Simulation summary

| Compound | Symmetry | Theory | Transverse speed of sound in a polycrystal [km/s] | Elastic Debye temperature [K] |
|---|---|---|---|---|
| Sr₂MgP₂ | Cmc2₁ | GGA-PBEsol | 2.998 | 333.5 |